Interstitial H next to interstitial H in hexagonal La2O3 in P-3m1 (charge +2, on the O site with 4 La at 2.37 to 2.45 Å) was studied in DFT-r2SCAN, where its atoms-in-molecules (AIM) charge of one oxygen atom 3.6 Å from the defect's center equals -1.37 e, its q_Bader(O) averaged over 2 atoms 3.7 Å from the defect center equals -1.37 e, its atoms-in-molecules (AIM) charge of one oxygen atom 3.8 Å from the defect's center equals -1.36 e, its atoms-in-molecules (AIM) charge of one lanthanum atom 3.9 Å from the defect's center equals 2.08 e and its atoms-in-molecules (AIM) charge of one oxygen atom 4.1 Å from the defect's center equals -1.36 e.

low-density amorphous InGaZnO4 (5.24 g/cm³) with an O vacancy (mean over O sites bonded to 3 Ga) was studied in DFT-r2SCAN (remark: a learned potential made the glass; not checked against measurements), where its relative site energy versus the average O site (q = +2) equals 0.71 eV.

Within r2SCAN on r2SCAN+rVV10 geometries, an N atom (bonded to 2 C and Hf) of intact adsorbed Hf(NEtMe)4 on uncovered (111) face of CoSi2 with a terminal silicon–cobalt–silicon trilayer (coverage 0.91 per nm²) (remark: the hole is probably overscreened in this small cell) is found to have a N Bader charge (core-hole state, incl. hole charge) of -1.18 e and an adsorbate's uptake of Bader electrons in response to core ionisation (overstates the charge transfer) of 0.67.

an isolated neutral Be–B atom pair (lowest electronic state found, relative to the separate atoms) was studied in scalar-relativistic LDA (remark: not checked against measurements), where its potential energy of interaction with the atoms 0.6 Å apart equals 45.40 eV, its potential energy of interaction with the atoms 0.7 Å apart equals 30.54 eV, its potential energy of interaction with the atoms 0.8 Å apart equals 21.28 eV, its potential energy of interaction with the atoms 0.9 Å apart equals 14.63 eV, its potential energy of interaction with the atoms 1 Å apart equals 9.637 eV and its potential energy of interaction with the atoms 1.1 Å apart equals 5.881 eV.

Within transition-state theory on r2SCAN+rVV10, methoxo(methyl)bis(methylcyclopentadienyl)hafnium adsorbed on a full inhibitor layer of butanethiol (bound by BuSH → C4H9S* + ½ H2; 6.1 per nm²), less one molecule per cell, on clean (111) facet of Cu (1.48 nm² cell, gas at 10 Pa) (remark: not checked against measurements; with estimated vibrations) is found to have a log10 of the fractional coverage of physisorbed or chemisorbed intact molecules in equilibrium with the gas at 250 °C, not counting reactions of -9.4.

Mg on Hf's site next to a vacancy of O in HfZrO4 in Pc (polar orthorhombic phase, Hf and Zr in alternate (001) planes, charge -2, on the O site with 2 Hf at 2.13 to 2.25 Å and 2 Zr at 2.13 to 2.26 Å, atom: O with 2 Zr at 2.06 to 2.22 Å, 1 Hf at 2.21 Å and 1 Mg at 2.22 Å, 2.2 Å from the defect) was studied in PBEsol ΔSCF on r2SCAN geometries (remark: such values missed their lab check), where its ΔE_B(O 1s) relative to the same site in the perfect lattice equals -0.72 eV and its ΔE_B(O 1s) relative to the perfect-crystal O site average equals -0.49 eV.

A carbon interstitial defect in α-germanium (net spin 0 μB at charge 0 and 1 μB at charge -1) was studied in DD-r2SCAN (remark: the spin is unsure; a lower electronic state was found; such values missed their lab check), where its Franck–Condon relaxation energy in charge state 0 after a vertical transition from charge state -1 equals 0.69 eV and its Franck–Condon relaxation energy in charge state -1 after a vertical transition from charge state 0 equals 0.23 eV.

Within r2SCAN with semicore states, a Zn atom (bonded to 5 O at 1.96 to 2.46 Å) in amorphous In-Ga-Zn-O (In:Ga:Zn = 2:1:2) (defect-free, quenched sample 3) (remark: such values missed their lab check; a learned potential made the glass) is found to have a ⁶⁷Zn C_Q of 18.9 MHz.